Calculated properties

## ZrMo2 (space group I41/amd, No. 141), niobium dopant on a zirconium site (Nb(Zr)), -0.8% biaxial strain in the (001) plane, 1/8 doping
rev-vdW-DF2 results
remark: doubtful: it includes the strain energy of another functional's geometry
substitution energy E_sub: 0.6 eV

## Bi2Sb2SeTe2S3, Si substituting for Sb (3-fold site) in a sheet, 12.5% Si
PBEsol+D3 results
computed widest gap in the density of states around E_F: 0.504 eV
computed HOMO-LUMO gap: 0.000 eV

## 3C-SiC (space group F-43m, No. 216), neutral interstitial hydrogen (H(i)), 54-atom cell, Si-rich growth conditions
r²SCAN results
remark: doubtful: it includes the strain energy of another functional's geometry
formation energy: 2.9 eV

## (11-20) MoP surface (space group P-6m2, No. 187), 9.7 Å thick film
LDA results
remark: doubtful: it includes the strain energy of another functional's geometry
E_surf: 2.9 J/m2

## ReTe2 (space group Pa-3), (110) surface, 4.6 Å film
PBE results
remark: doubtful: it includes the strain energy of another functional's geometry
E_surf: 0.6 J/m2

## (11-20) ordered Ga0.5Al0.5N surface (space group R3m, No. 160), 9.4 Å thick film
PBE+D4 results
valence band maximum below the vacuum level: 5.7 eV

## FeTeO4F (space group C2/c, No. 15)
PBE results
remark: not the ground state; doubtful: the gap is so narrow that the bands may be inverted
electron band mass: 1.09 m_e

## Cs6KRbBr4I4 (space group C2/m)
SevenNet-0+D3(BJ) (machine-learned potential) results
remark: doubtful: it relaxed to a cell whose proportions differ from the given one's by over 8%
V/N: 49 Å3/atom

## Ge2Si3 (space group C2/m), (001) surface, 10.6 Å film, hydrogen-capped
PBE0@PBE results
computed lowest direct bandgap: 2.608 eV

## K2TaNbO6 (space group Fm-3m, No. 225)
AM05 results
computed widest gap in the density of states around E_F: 1.758 eV
computed HOMO-LUMO gap: 1.758 eV
experimental value: KTa0.5Nb0.5O3 (alloy): band gap 3.6 eV

## TiGe2O6 (space group C2, No. 5)
PBE results
D_calc: 3.313 g/cm³
avg. NN distance r_NN: 1.767 Å
cell parameter a: 9.670 Å
unit-cell edge length b: 5.104 Å
unit-cell parameter c: 5.875 Å
lattice parameter β (conventional cell): 91.56 degrees

## (010) ordered Si0.5Sn0.5 surface (space group Cm, No. 8), H-passivated thin film, t = 6.3 Å
r²SCAN results
EA: 3.4 eV

## VSn3S8 (space group P-3m1, No. 164), two-dimensional crystal, 2-layer
PBE+D3(BJ) results
remark: doubtful: the cells may differ in a second way, such as a distortion that only some of them made, so their differences needn't come from the stated change
cleavage energy E_cl: 0.3 J/m2

## Cs4HfZrIBr11 (space group Cm, No. 8)
PET-OMat-S+D3(BJ) (machine-learned potential) results
ΔE_f: -1.9 eV per atom

## TaVO5 (space group P21/m), (010) surface, 5.6 Å film
r²SCAN+rVV10 results
EA: 4.8 eV

## V2MnFe (space group P4/mmm), (110) surface, 4.0 Å film
PBEsol results
remark: doubtful
E_surf: 3.0 J/m2